Calculated properties

Ag₃IrO₈Pd₃ (C2/m) by r²SCAN => DOS at the Fermi level (SOC included) 0.23 per eV per atom